Simulation summary

Task: estimate the PBEsol result for HfO2: the (−111) surface of monoclinic HfO2 with 3 F and 3 H added, structure 06846b.
Answer: energy relative to the starting structure -0.38 eV

Task: estimate the PBEsol result for Si: the Si(001) surface with 2 B, 1 P and 2 H added, and 2 Si removed, structure dfd3c9.
Answer: energy relative to the starting structure -0.28 eV